Computed values

r2SCAN+rVV10 gives the (10-14) surface of Ba2NCl [R-3m] (ending in Ba over NCl) a perpendicular relaxation of the outermost barium atoms away from the slab's central plane of -0.07 Å.